First-principles data

At the r2SCAN meta-GGA level, an O atom (bonded to 2 Ga and 1 Zn; 3.49 Å from the defect) at an O vacancy holding two H (charge +2; as one H on metal and a hydroxyl; the missing O was bonded to 2 Ga and 2 Zn; nearest metals Zn at 1.5 Å, Ga at 1.9 Å, Zn at 2.2 Å, Ga at 2.3 Å and Ga at 3.3 Å) in a-In–Ga–Zn–O with cation ratio In:Ga:Zn = 1:3:2 (remark: such values missed their lab check; a learned potential made the glass) shows a ¹⁷O quadrupolar coupling constant C_Q of 5.60 MHz and a η_Q of 0.24.
According to r2SCAN on HSE06 geometries, a substitutional sulfur impurity at the oxygen site neighboring a substitutional strontium impurity at the hafnium site in monoclinic HfO2 (space group P21/c, monoclinic) (charge -1, spin 1/2, on the O site with 3 Hf at a mean 2.08 Å, about C1 symmetry, nucleus: O with 3 Hf at 2.06 to 2.25 Å and 1 S at 2.33 Å, 2.33 Å from the atom with the most spin) (remark: this charge is never the stable one; in a test radical the isotropic part was over 25% off the all-electron value) has an isotropic hyperfine interaction with the oxygen-17 nucleus of -69.4 MHz and a ¹⁷O dipolar hyperfine coupling T (A∥ = a_iso + 2T) of -46.4 MHz.
At the optB88-vdW//rev-vdW-DF2 level, CHC on a tetragonal MoSi2(110) surface terminated by both Mo and Si atoms (remark: the same calculation in rev-vdW-DF2 missed its lab check) shows a formation energy w.r.t. CH4(g) + H2(g) of 2.74 eV.
According to r2SCAN+rVV10, the etch step (*O)3SiCl + HF(g) + H2O(g) → (*O)2SiClF + *OH + H2O(g) (HF breaking the Si-O back bond, with H2O as the proton's relay) on α-cristobalite SiO2(101) surface with a coverage of 4.9 Cl/nm² (cell area 1.63 nm²) has a position of the slab's highest filled level prior to reaction, with the vacuum level set to zero of -8.57 eV, an E_LUMO (slab, before reaction, vs. vacuum) of -1.77 eV and a change Δp in the outward component of the cell's electric dipole moment from the starting surface to the activated complex of 0.14 e Å.
At the RPBE//rev-vdW-DF2 level, cyclo[CCCHCHCH]* -> CHCHCHCC* on Hf/N-terminated HfN(100) (remark: the saddle has no imaginary mode on a rigid slab; the barrier may be too low, as DFT didn't follow the whole path) shows a reaction barrier measured from the adsorbed reactant of 1.34 eV.
According to r2SCAN on r2SCAN+rVV10 geometries, a surface O atom (bonded to 2 H and Zn; donating an H bond to Cl, donating 2 H bonds to O; 0.6 Å above the adsorbate-free surface's top heavy atom) beside reacted Cl2 (split into Cl (on Zn) and Cl (on O and Zn)) on hydroxylated wurtzite ZnO(0001) with a bridging OH density of 5.6 × 10¹⁴ cm⁻² (adsorption density 0.92 nm⁻²) (remark: the slab has an unscreened polarization field; other products may be lower) has an initial-state Bader charge of O (no core hole) of -1.34 e and a Bader charge on O in the core-hole state, including the charge of the hole of -0.85 e.
According to PBEsol on r2SCAN geometries, vacancy-mediated migration of silicon in C1 Mo1 (space group P-6m2, hexagonal) (Mo-site substitutional–vacancy pair, vacancy also on the Mo site) (remark: not checked against measurements) has a vacancy–solute binding energy, positive for attraction of 0.62 eV.
At the r2SCAN meta-GGA level, a Ga atom (bonded to 4 O; 3.53 Å from the defect) at interstitial H (charge +1; as a hydroxyl; nearest metals Ga at 2.3 Å, Zn at 2.4 Å, Ga at 2.5 Å, Ga at 2.5 Å and Zn at 2.6 Å) in a-Ga-Zn-O (cation ratio Ga:Zn = 2:1) (remark: such values missed their lab check; a learned potential made the glass) shows a ⁷¹Ga NMR quadrupolar coupling parameter C_Q of 12.1 MHz and a η_Q of 0.80.
According to PW6B95-D3(BJ)//ωB97X-D3(BJ), the product complex for the gas-phase ligand-exchange reaction BHCl2 + AlH3 → BH2Cl + AlH2Cl (spin multiplicity 1) (remark: not checked against measurements) has an enthalpy relative to the separated reactants at 298 K of -215.3 kJ mol⁻¹.
According to HSE06 hybrid DFT, a substitutional beryllium impurity at the boron site neighboring a nitrogen monovacancy in c-BN (charge +1, spin 1/2, about C3v symmetry, nucleus: B with 4 N at 1.55 to 1.61 Å, 2.4 Å from the atom with the most spin, mean of 3 alike) (remark: in a test radical the isotropic part was over 25% off the all-electron value) has a principal ¹¹B hyperfine coupling constant of smallest magnitude of 3.18 MHz, an intermediate-magnitude principal value of A(¹¹B) of 3.35 MHz, a largest-magnitude principal value of the ¹¹B hyperfine tensor of 5.73 MHz and a core-polarization contribution to the ¹¹B isotropic hyperfine coupling constant of -0.45 MHz.
At the r2SCAN meta-GGA level, a Ga atom (bonded to 4 O; 3.12 Å from the defect) at interstitial H (charge +1; as a hydroxyl; nearest metals Ga at 2.4 Å, Zn at 2.5 Å, Ga at 3.1 Å, Ga at 3.2 Å and Ga at 3.3 Å) in a-In–Ga–Zn–O with cation ratio In:Ga:Zn = 1:4:1 (remark: such values missed their lab check; a learned potential made the glass; includes a lasting rearrangement of the glass) shows a ⁷¹Ga NMR quadrupolar coupling parameter C_Q of -18.2 MHz and a η_Q of 0.60.
At the RPBE ΔSCF on r2SCAN+rVV10 geometries level, a Cl atom (bonded to Nb, and to Al of the surface; one of 4 alike) of intact adsorbed NbCl5 on bare (110) face of NiAl (adsorption density 1.08 nm⁻²) (remark: not checked against measurements) shows a ΔE_B(Cl 2p3/2) + Φ(adsorbate-free surface), relative to the average over 5 Cl bonded to Nb in gaseous NbCl5 of -2.57 eV.